Simulation summary

- Ru(0001) bearing 6.0 terrace Cl per nm², etch step *RuCl + *Cl → RuCl2(g) (the Ru is an adatom, and takes Cl from the terrace), A = 1.01 nm² per surface cell: rev-vdW-DF2//r2SCAN+rVV10 (remark: not checked against measurements; its electronic state is in doubt; the open-shell product is less sure) overall activation energy with desorption included, taken as the largest climb from any state to a later one 4.35 eV
- inward diffusion of C at the W(110) surface, 1.8 C atoms/nm², from its most stable site up to 2.15 Å deep to that 2.15 to 4.3 Å deep: rev-vdW-DF2 overall electronic energy barrier (w/o ZPVE) 2.51 eV, zero-point energy correction to the barrier -0.03 eV, pre-exponential factor k_0 of the rate coefficient at 300 °C 8.2e+12 s⁻¹